Computed values

palladium platinum arsenide Pd₃PtAs₈ in R-3 / PET-OMAD-S (machine-learned potential) / Voigt–Reuss–Hill shear modulus 61.13 GPa / Hill Young's modulus EH 157.5 GPa / maximum phonon frequency at Γ (simulation cell) 264.7 cm⁻¹ / enthalpy of mixing ΔH_mix from the Pa-3 end members PtAs₂ and PdAs₂ -1.303 meV atom⁻¹ / νH 0.288 / aggregate compressional wave velocity VP 4.892 km/s
Al₂As₅In₄N in Cm / PET-MAD-S 1.6 (machine-learned potential) / Voigt–Reuss–Hill shear modulus 30.48 GPa / Hill Young's modulus EH 79.30 GPa / maximum phonon frequency at Γ (simulation cell) 647.4 cm⁻¹ / enthalpy of mixing ΔH_mix from the Cmc21 end members In₂AlN₃ and In₂AlAs₃ 71.56 meV atom⁻¹ / νH 0.301 / aggregate compressional wave velocity VP 4.524 km/s
Fe₂PtNi₉ intermetallic in P-3m1 / PET-OMat-S (machine-learned potential) / Voigt–Reuss–Hill shear modulus 90.30 GPa / Hill Young's modulus EH 232.9 GPa / elastic tensor component C11 332.3 GPa / elastic tensor component C12 121.2 GPa / elastic tensor component C13 100.5 GPa / elastic tensor component C33 349.7 GPa
CHf₂N in P4/mmm / SevenNet-0 (machine-learned potential) / Voigt–Reuss–Hill shear modulus 129.8 GPa / Hill Young's modulus EH 333.0 GPa / enthalpy of mixing ΔH_mix from the Fm-3m end members HfC and HfN -58.03 meV atom⁻¹ / νH 0.283 / aggregate compressional wave velocity VP 5.712 km/s / transverse sound velocity vt of the polycrystalline aggregate 3.143 km/s
InGaAl2O6 in Cm / SevenNet-l3i5 (machine-learned potential) / Voigt–Reuss–Hill shear modulus 64.09 GPa / Hill Young's modulus EH 168.4 GPa / maximum phonon frequency at Γ (simulation cell) 721.3 cm⁻¹ / νH 0.314 / aggregate compressional wave velocity VP 6.893 km/s / transverse sound velocity vt of the polycrystalline aggregate 3.589 km/s
Ir₃Se₄Te₂ in Cm / PET-MAD-S 1.6 (machine-learned potential) / Voigt–Reuss–Hill shear modulus 49.84 GPa / Hill Young's modulus EH 127.3 GPa / maximum phonon frequency at Γ (simulation cell) 239.4 cm⁻¹ / enthalpy of mixing ΔH_mix from the C2/m end members IrTe₂ and IrSe₂ -9.230 meV atom⁻¹ / νH 0.277 / aggregate compressional wave velocity VP 4.019 km/s
Li4PCl in R-3m / DFT-PBEsol / Voigt–Reuss–Hill shear modulus 18.38 GPa / Hill Young's modulus EH 43.94 GPa / elastic tensor component C11 68.39 GPa / elastic tensor component C12 12.98 GPa / elastic tensor component C13 7.79 GPa
barium strontium titanium oxide BaSrTiO₄ in I4mm / rigid-ion Morse (force field) / Voigt–Reuss–Hill shear modulus 49.35 GPa / Hill Young's modulus EH 128.3 GPa / elastic tensor component C11 163.8 GPa / elastic tensor component C12 76.08 GPa / elastic tensor component C13 75.05 GPa / elastic tensor component C33 181.5 GPa
Tc3Ni in Pm-3m / MACE-MPA-0 (machine-learned potential) / Voigt–Reuss–Hill shear modulus 117.8 GPa / Hill Young's modulus EH 313.6 GPa / maximum phonon frequency at Γ (simulation cell) 194.6 cm⁻¹ / mixing energy relative to Tc and Ni in the Fm-3m structure -52.34 meV atom⁻¹ / νH 0.332 / aggregate compressional wave velocity VP 6.569 km/s
Hg4TeS3 in P-43m / Stillinger-Weber (force field) / Voigt–Reuss–Hill shear modulus 20.74 GPa / Hill Young's modulus EH 55.84 GPa / maximum phonon frequency at Γ (simulation cell) 338.8 cm⁻¹ / enthalpy of mixing ΔH_mix from the F-43m end members HgTe and HgS 19.85 meV atom⁻¹ / νH 0.346 / aggregate compressional wave velocity VP 3.346 km/s
zinc-blende hafnium monocarbide / DFT-PBEsol / Voigt–Reuss–Hill shear modulus 20.83 GPa / Hill Young's modulus EH 59.99 GPa / elastic tensor component C11 171.4 GPa / elastic tensor component C12 164.2 GPa / elastic tensor component C44 53.33 GPa [experiment: HfC (B1 NaCl, Fm-3m): shear modulus = 193 GPa; HfC (Fm-3m): Young's modulus = 410 GPa (reference value at or below room temperature)]
AgC₄Li₃Mg₂O₁₂ in P1 / SevenNet-l3i5 (machine-learned potential) / Voigt–Reuss–Hill shear modulus 17.65 GPa / Hill Young's modulus EH 45.71 GPa / maximum phonon frequency at Γ (simulation cell) 1460 cm⁻¹ / νH 0.295 / aggregate compressional wave velocity VP 4.529 km/s / transverse sound velocity vt of the polycrystalline aggregate 2.444 km/s
cubic Na3SbSe4 in I-43m / PET-OMat-S (machine-learned potential) / Voigt–Reuss–Hill shear modulus 2.80 GPa / Hill Young's modulus EH 7.99 GPa / elastic tensor component C11 27.29 GPa / elastic tensor component C12 12.59 GPa / elastic tensor component C44 1.28 GPa / νH 0.424
GaAl2PSb2 in P3m1 / PET-OMat-S+D3(BJ) (machine-learned potential) / Voigt–Reuss–Hill shear modulus 31.48 GPa / Hill Young's modulus EH 80.32 GPa / elastic tensor component C11 106.9 GPa / elastic tensor component C12 39.31 GPa / elastic tensor component C13 31.06 GPa / elastic tensor component C33 121.0 GPa
Ge₂PbSi₂Sn₃ in Fmm2 / PET-OMAD-S (machine-learned potential) / Voigt–Reuss–Hill shear modulus 20.40 GPa / Hill Young's modulus EH 53.99 GPa / maximum phonon frequency at Γ (simulation cell) 327.5 cm⁻¹ / enthalpy of mixing ΔH_mix from the Pmm2 end members Sn₂GeSi and Pb₂GeSi 7.075 meV atom⁻¹
diamond cubic silicon in Fd-3m / DFT (LDA) / Voigt–Reuss–Hill shear modulus 65.90 GPa / Hill Young's modulus EH 161.1 GPa / elastic tensor component C11 164.1 GPa / elastic tensor component C12 63.08 GPa / elastic tensor component C44 78.75 GPa / νH 0.223 [experiment: shear modulus = 63.7 GPa (300 K, sqrt(C44(C11-C12)/2) from single-crystal constants), Young's modulus = 170 GPa, C11 = 166 GPa (cubic, single crystal, 298 K), C12 = 65.2 GPa (single crystal, 300 K), C44 = 79 GPa (diamond, single crystal, 298 K, p-type, 160 ohm cm, Debye-Sears effect), Poisson's ratio = 0.22 (diamond, single crystal)]
MnRh2Pd2In in Pm / MACE-MPA-0 (machine-learned potential) / Voigt–Reuss–Hill shear modulus 58.35 GPa / Hill Young's modulus EH 154.2 GPa
nickel silicide Ni₇Si₄ in P-6m2 / MACE-MPA-0 (machine-learned potential) / Voigt–Reuss–Hill shear modulus 60.62 GPa / Hill Young's modulus EH 163.5 GPa / elastic tensor component C11 298.3 GPa / elastic tensor component C12 197.8 GPa / elastic tensor component C13 89.20 GPa / elastic tensor component C33 287.3 GPa
Al₆Ga₃In₂P₁₂Sc in P1 / GFN1-xTB (tight binding) / Voigt–Reuss–Hill shear modulus 30.04 GPa / Hill Young's modulus EH 79.11 GPa / maximum phonon frequency at Γ (simulation cell) 426.2 cm⁻¹ / enthalpy of mixing ΔH_mix from the Pm end members InGaAl₂P₄ and ScGaAl₂P₄ -69.99 meV atom⁻¹
GeSb2S4 in R3m / DFT (LDA) / Voigt–Reuss–Hill shear modulus 34.22 GPa / Hill Young's modulus EH 83.78 GPa / elastic tensor component C11 112.3 GPa / elastic tensor component C12 32.62 GPa
ruthenium nickel silicide RuNiSi₂ in Pmn2₁ / PET-OMat-S (machine-learned potential) / Voigt–Reuss–Hill shear modulus 96.45 GPa / Hill Young's modulus EH 247.5 GPa / νH 0.283 / aggregate compressional wave velocity VP 6.794 km/s / transverse sound velocity vt of the polycrystalline aggregate 3.736 km/s / Debye temperature from elastic constants 527.7 K
MoCrAl intermetallic in I4mm / SevenNet-l3i5 (machine-learned potential) / Voigt–Reuss–Hill shear modulus 57.96 GPa / Hill Young's modulus EH 156.2 GPa / elastic tensor component C11 211.8 GPa / elastic tensor component C12 160.1 GPa / elastic tensor component C13 131.7 GPa / elastic tensor component C33 268.3 GPa
lithium gallium indium oxide Li₂GaInO₄ in C222₁ / SevenNet-l3i5 (machine-learned potential) / Voigt–Reuss–Hill shear modulus 28.94 GPa / Hill Young's modulus EH 76.43 GPa / maximum phonon frequency at Γ (simulation cell) 655.1 cm⁻¹
lithium silver tantalum oxide LiAgTa₂O₆ in R32 / SevenNet-l3i5 (machine-learned potential) / Voigt–Reuss–Hill shear modulus 70.75 GPa / Hill Young's modulus EH 182.4 GPa / maximum phonon frequency at Γ (simulation cell) 880.8 cm⁻¹ / νH 0.289 / aggregate compressional wave velocity VP 5.435 km/s / transverse sound velocity vt of the polycrystalline aggregate 2.961 km/s